DFT results

At the r2SCAN level, Ac2RuSiAs (P4/nmm) shows a ρ of 7.85 g/cm³, a ΔE vs. competing phases of 46 meV per atom, an E_coh per atom of 5.31 eV atom⁻¹ and a N(E_F) of 0.69 per eV per atom. At the r²SCAN with spin-orbit coupling, ΔSCF scaled to measurement level, ScBaRbSi2O7 (P21/m) shows a position of the A absorption band of Pb²⁺ of 5.10 eV. At the LDA level, pyrochlore Y2Ge2O7 (Fd-3m) shows a computed E_g (direct) of 3.83 eV. At the r2SCAN level, the tetragonal W5Si3(100) surface shows a specific surface energy of 2.48 J m⁻².